Simulation summary

r2SCAN molecular dynamics run on Si0.5Ge0.5(100)-(2×1), with one Cl on each dimer atom, recoil ejection of Cl from the surface, kick 50° from the outward normal at a random open azimuth to the Cl atom, which has 1 Cl-Ge bond to the surface and is outermost, 1.22 nm² cell at 0 K (remark: not checked against measurements) finished: threshold recoil energy E_th = 5.08 eV, recoil-threshold to frozen-atom-removal energy ratio = 1.43
HSE06-D3(BJ)//r2SCAN+rVV10 run on OH-terminated α-cristobalite SiO2(101), 4.9 single SiOH/nm², reaction O-GaMe2* + H2O → O-GaMe(OH)* + CH4 (co-reactant's ligand exchange; following O-H* + GaMe3 → O-GaMe2* + CH4; the grafted Ga is bonded to one O and one OH of the surface), 1.63 nm² cell (remark: r2SCAN+rVV10 missed its lab check on barriers) finished: forward reaction barrier from the adsorbed state = 1.29 eV, energy of the transition state above the separated reactants = 0.39 eV, reverse activation energy from the adsorbed products = 1.14 eV